{"formula": "amorphous phase of In-Ga-Zn-O with 1:2:1 cation stoichiometry", "case": "O atom (neighbours Ga at 1.81 Å (which has 5 O), Zn at 1.93 Å (4 O), In at 2.15 Å (5 O); 2.72 Å from the defect) at an O vacancy holding two H (charge 0; as two H on metals; the missing O was bonded to 2 In, 1 Ga and 1 Zn; nearest metals Zn at 2.1 Å, In at 2.2 Å, Ga at 2.3 Å, In at 2.4 Å and In at 3.3 Å)", "xc": "HSE06 ΔSCF on r2SCAN geometries", "remark": "not checked against measurements; a learned potential made the glass", "ΔE_B(O 1s) with respect to the pristine-film O average [eV]": -0.61}
{"formula": "bare Rh(111)", "case": "O atom (in Cl2OW; bonded to W, and to Rh of the surface) of reacted WOCl4 (split into Cl2OW (on Rh) and 2 × Cl (on Rh)), coverage 1.01 per nm²", "xc": "PBEsol ΔSCF on r2SCAN+rVV10 geometries", "remark": "not checked against measurements; other products may be lower", "O 1s BE shift (after adding the work function of the surface without adsorbates, reference: O attached to W in WOCl4 vapor) [eV]": -3.08}